Simulation summary

| Formula | Case | Functional | Remark | Initial-state Si 2p binding-energy shift caused by the defect (one atom 1.6 Å from the defect's centre, the lower in value of 2 sorts there) [eV] | Initial-state Si 2p binding-energy shift caused by the defect (one atom 1.6 Å from the defect's centre, the higher in value of 2 sorts there) [eV] | Initial-state O 1s binding-energy shift caused by the defect (one atom 2.5 Å from the defect's centre) [eV] | Initial-state Si 2p binding-energy shift caused by the defect (one atom 3.0 Å from the defect's centre) [eV] | Initial-state Si 2p binding-energy shift caused by the defect (one atom 3.1 Å from the defect's centre) [eV] | Initial-state Si 2p binding-energy shift caused by the defect (mean over 2 atoms 3.2 Å from the defect's centre) [eV] |
|---|---|---|---|---|---|---|---|---|---|
| SiO2/Si(110) stack | interstitial H (charge +1; 1.4 Å into the Si from the interface; nearest its centre are H at 0.0 Å, Si at 1.6 Å and Si at 1.6 Å) in a stack | PBEsol on HSE06 geometries | atoms' shifts narrowly missed their lab check; one small model of the interface | 0.90 | 1.04 | 0.62 | 0.38 | 0.39 | 0.47 |